m-ZrO<sub>2</sub>, ε<sub>biax</sub> = -1.5% in the (010) plane by DFT-PBE (remark: doubtful) -> hole mass (harmonic mean over directions) 3.528 m_e
SrCaZr<sub>2</sub>O<sub>6</sub> (#25) by DFT-PBE (remark: doubtful) -> hole mass (harmonic mean over directions) 1.880 m_e